Calculated properties

bare Cu2O(111) surface, reaction Cu* + HCl(g) + PMe3(g) → Cu vacancy holding 1 H + CuCl(PMe3)(g) at a top Cu atom (originally bonded to 1 O), surface unit cell of 1.24 nm²
functional: rev-vdW-DF2//r²SCAN+rVV10
remark: not checked against measurements; its electronic state is in doubt
overall reaction energy per atom removed: -1.02 eV

amorphous Ga-Zn-O with Ga:Zn = 1:2, O atom (bonded to 2 Ga and 1 Zn; 2.99 Å from the defect) at an O vacancy holding one H (charge +1; as H on metal; the missing O was bonded to 1 Ga and 3 Zn; nearest metals Ga at 1.8 Å, Zn at 2.3 Å, Zn at 2.4 Å, Zn at 2.5 Å and Zn at 3.6 Å)
functional: HSE06 on r²SCAN geometries
remark: such values missed their lab check; a learned potential made the glass
quadrupole coupling C_Q of ¹⁷O: 6.08 MHz

Ru (P63/mmc), brittle cleavage along a (0001) sheet of Nb solutes occupying Ru lattice sites, Γ_Nb = 3.95 nm⁻² (1 per 4 primitive 2D cells), cell charge q = 0, cleaved between atomic planes spaced by 2.13 Å
functional: r²SCAN+rVV10 on r²SCAN geometries
remark: not checked against measurements
change in the rigid work of separation per Nb atom (from the pure crystal's): -0.19 eV
peak traction (in rigid separation, estimated at r2SCAN's peak opening): 40.4 GPa
relative change in the peak traction (from the pure crystal's, estimated at r2SCAN's peak opening): -3.7 %

decomposition of SiH3Cl* to SiH3* + Cl* over silicon-terminated CoSi2(111) with preadsorbed cobalt (5.4 atoms/nm²), 1.12 nm² surface supercell
functional: harmonic transition-state theory on r²SCAN+rVV10//rev-vdW-DF2
remark: the same calculation in rev-vdW-DF2 missed its lab check on clean surfaces' barriers; may include the slab's own magnetism; an adsorbed state may be short-lived; it may split as it lands; the barrier may be too low, as DFT didn't follow the whole path
log10 of the forward rate constant in s⁻¹ (200 °C): 7.8
log10 of the forward rate constant in s⁻¹ (300 °C): 8.6
log10 of the forward rate constant in s⁻¹ (400 °C): 9.1

In diffusion along the coincidence interface of Rh(111) with O-terminated α-quartz SiO2(0001), 13:4 coincidence cell, rotation angle 13.9°, SiO2 strained by -1.5% and -1.5%
functional: RPBE
remark: the same calculation in r2SCAN missed its lab check; an idealized interface; metastable, as the host can rebuild around the defect
energy of the In interstitial or interstitialcy above the most stable state of In there: 1.41 eV

reaction cyclo[C(CHCH2)CCCHCH]* → cyclo[C(CHCH)CCCHCH]* + H* on Al-terminated NiAl(100)
functional: RPBE//rev-vdW-DF2
remark: not checked against measurements
reaction energy (each species adsorbed separately): -0.41 eV

Si2Cl6 on clean In0.5Ga0.5As(110), molecular adsorbate, areal density 0.69 nm⁻²
functional: RPBE-D3//r²SCAN+rVV10
remark: the same calculation in r2SCAN+rVV10 missed its lab check; the alloy is an ordered stand-in; at best metastable, as a reacted form is lower in r2SCAN+rVV10
adsorption energy (negative if bound): -0.61 eV

amorphous HfO2 surface at a coverage of 6.7 F atoms per nm², surface Hf atom (bonded to 3 O and 3 F, and to N of the adsorbate; 2.7 Å below the adsorbate-free surface's top heavy atom) beside intact adsorbed NH3, θ = 0.84 nm⁻²
functional: r²SCAN ΔSCF on r²SCAN+rVV10 geometries
remark: its lab check passed, but had no case like this; one small patch, and a learned potential made the glass; the surface is metastable, as it has a lower form; its calibration, in a metal, may not carry over; a bond of the surface opens; less sure for a transition metal in a compound
core-level Hf 4f7/2 binding energy (from the vacuum level of the adsorbate-free surface, calibrated to one measured line): 22.50 eV

amorphous In-Ga-Zn oxide (In:Ga:Zn = 3:2:1), O atom (bonded to 1 In and 2 Ga; 2.90 Å from the defect) at interstitial H (charge -1; as H on metal; nearest metals In at 1.8 Å, Zn at 2.1 Å, Ga at 2.7 Å, Zn at 3.1 Å and Ga at 3.5 Å)
functional: HSE06 on r²SCAN geometries
remark: such values missed their lab check; a learned potential made the glass; usually not the lowest form at this charge
quadrupole coupling C_Q of ¹⁷O: 5.10 MHz

C on Si's site with added H near the interface of nitrided SiO2 on the polar faces of 4H-SiC, 5.8 Å into the 4H-SiC from interface 1, the Si face, (0001), of 4H-SiC against nitrided SiO2
functional: TASK
remark: one site in one model; the same calculation in HSE06 missed its lab check
transition level above valence band of 4H-SiC (+1/0): 1.21 eV
transition level above valence band of 4H-SiC (0/-1): 2.39 eV

reaction AlH(N(CH3)3)* → Al(N(CH3)3)* + H* on Al/Cu-terminated η2-CuAl(001) (axes b < c < a)
functional: rev-vdW-DF2
remark: this method puts whole depositions too far uphill
reaction energy (each species adsorbed separately): 0.18 eV

anatase TiO2 (I41/amd), Co on Ti's site, charge -2, spin 3/2, about C2 symmetry, nucleus: O with 2 Ti at 1.83 to 1.92 Å and 1 Co at 2.02 Å, 2.02 Å from the atom with the most spin, mean of 2 alike
functional: PBEsol on HSE06 geometries
remark: another electronic state than HSE06's
isotropic ¹⁷O hyperfine coupling a: -16.8 MHz
axial ¹⁷O hyperfine coupling b (A∥ = a + 2b): -2.32 MHz
quadrupole coupling eQVzz/h of ¹⁷O: -1.42 MHz
net spin on the atom (in its Voronoi cell): 0.055 electrons

initially bare Al(100), after adsorbing 6.3 N per nm², 1.27 nm² cell
functional: RPBE//r²SCAN+rVV10
remark: a rebuilt layer, which a real surface needn't reach; r2SCAN+rVV10 missed its lab check on level shifts
work function: 3.70 eV
change in work function from the unmodified surface: -0.54 eV

ordered Ga0.25Al0.75P (P-43m), Ga-site Ru (Ru_Ga), ordered alloy, under the most favorable growth conditions for the defect, Δμ_Ru = -0.7 eV and Δμ_Ga = -0.37 eV relative to the elemental phases
functional: r²SCAN with HSE06 band edges
remark: the defect may not keep this charge in a larger cell; an unsure finite-size correction; not checked against measurements
formation energy with Fermi level at valence band top (charge -3): 9.96 eV

gaseous RuH2(CO)4, name: tetracarbonyldihydridoruthenium
functional: G0W0@ωB97X-D3(BJ)//ωB97X-D3(BJ)
remark: not checked against measurements
binding energy of occupied level 7 (counted from the highest, with levels of like energy grouped): 16.3 eV
binding energy of occupied level 8 (counted from the highest, with levels of like energy grouped): 16.6 eV
binding energy of occupied level 9 (counted from the highest, with levels of like energy grouped): 16.9 eV
binding energy of occupied level 10 (counted from the highest, with levels of like energy grouped): 19.4 eV
binding energy of occupied level 11 (counted from the highest, with levels of like energy grouped): 19.7 eV
binding energy of occupied level 12 (counted from the highest, with levels of like energy grouped): 35.4 eV

regular near-interface Si-Si bond in SiO2/Si(001) after N addition (model 2), in the silicon, 1.9 Å away from interface 1
functional: HISS
remark: one site in one model; the defect moves or rebonds away from this site; the same calculation in HSE06 missed its lab check
transition level above valence band of Si (+1/0): 1.13 eV

As_Se in free-standing monolayer 1T-HfSe2
functional: HSE06
remark: a carrier spreads over the cell; such sites, shapes and spins missed their lab check
net spin moment (charge 0): 1 μB
distance from the As atom to its nearest neighbour, Hf (charge 0): 2.62 Å
Bader charge of the As atom (charge 0): -1.17 e

α-Ga2O3 (R-3c) with a 2.08% H fraction on the O sublattice (1.3×10²¹ cm⁻³), regularly spaced neutral dopants, constrained to the pristine r2SCAN cell, no SO coupling
functional: r²SCAN
remark: the same calculation in HSE06 missed its lab check; the mass is rough, as the band is strongly mixed
optical effective mass of the electrons: 0.658 m_e
unscreened plasma energy: 1.65 eV

hydroxylated (101) face of α-cristobalite SiO2 with 4.9 OH nm⁻² present as single silanols, band of the bend of OH bonded to Si (mixed with the Si-O stretch of OH bonded to Si; the higher in wavenumber of 2 such; one mode per cell) at the reacting site after the step O-HfI3* + H2S → O-HfI2(SH)* + HI (earlier: HfI4 binds at O-H and loses I as HI), 1.6 nm² supercell
functional: PBEsol
remark: not checked against measurements; the product may have lower forms
infrared intensity (per cell, field normal to the surface): 200 km/mol

aqueous conversion of [Cu(C2H6O2)(H2O)2]⁺ (distorted T-shaped, singlet, ligand bound by 1 alcohol OH, protonated at alcohol O and coordinated alcohol O) to [Cu(C2H6O2)(H2O)3]⁺ (tetrahedral, singlet, ligand bound by 1 alcohol OH, protonated at alcohol O and coordinated alcohol O), balanced by liquid water; ligand, in any protonation state: ethylene glycol
functional: PBE0-D3(BJ)/SMD//B3LYP-D4 with no outer waters
remark: not checked against measurements
standard Gibbs energy change at 25 °C: 10.3 kJ/mol

amorphous In-Zn-O with In:Zn = 1:5, O atom (of a hydroxyl; neighbours Zn at 2.04 Å (which has 4 O), Zn at 2.13 Å (4 O), Zn at 2.17 Å (5 O); H at 0.975 Å; 0.97 Å from the defect) at interstitial H (charge +1; as a hydroxyl; nearest metals Zn at 2.4 Å, Zn at 2.4 Å, Zn at 2.5 Å, Zn at 2.8 Å and Zn at 2.8 Å)
functional: LAK ΔSCF on r²SCAN geometries
remark: a learned potential made the glass; without the cell's charged background, about 0.2 eV higher per unit of positive charge
core-level O 1s binding-energy shift (relative to its element's mean in the defect-free film): 1.80 eV

cyclo[C(CH2)CHCCHCH] on the Al-terminated D0₂₃-ZrAl3 (110) facet
functional: optB88-vdW//rev-vdW-DF2
remark: the same calculation in rev-vdW-DF2 missed its lab check
formation energy (against CH4(g) and H2(g)): 6.36 eV

bare Cu(111) surface, C atom (bonded to N and 3 C) of intact adsorbed tBuNHNH2, θ = 1.14 nm⁻²
functional: r²SCAN ΔSCF on r²SCAN+rVV10 geometries
remark: its lab check passed, but had no case like this; the hole is probably overscreened in this small cell
core-level C 1s binding energy (from the Fermi level, calibrated to one measured line): 286.89 eV

TiSi (Pnma), dissolved Bi, rich limits set by the pure elements or spontaneous vacancies, ignoring other compounds
functional: RPBE on r²SCAN geometries
remark: the same calculation in r2SCAN missed its lab check; this route is in doubt
equilibrium activation energy of diffusion by Si vacancies, from its most stable site (Ti-rich): 3.28 eV
equilibrium activation energy of diffusion by Si vacancies, from its most stable site (Si-rich): 4.76 eV